First-principles data

crystal  case  functional  remark  result
alpha-cristobalite SiO2 (101) surface carrying 4.9 × 10¹⁴ single silanols/cm²  band of the O-H stretch of hydrogen-bonded OH bonded to Si (the 3rd highest in wavenumber of 3 such; one mode per cell) at the reacting site after the step O-H* + Si(nPr)(OMe)3 → O-Si(nPr)(OMe)2* + MeOH, supercell cross-section 1.6 nm²  PBEsol  not checked against measurements; the product may have lower forms; rough, from few k-points  I_IR per cell (in-plane, x + y) 1700 km/mol
clean Si(001)-(2×1) surface  band of the wag of GeH2 bonded to Ge and Si (one mode per cell) at the reacting site after the step Ge2H6(g) → Ge2H5* + H* (at neighbouring atoms of two dimers in one row (bare Si and bare Si)), supercell cross-section 2.4 nm²  rev-vdW-DF2  not checked against measurements; the product may have lower forms  I_IR per cell (E ⊥ surface) 36 km/mol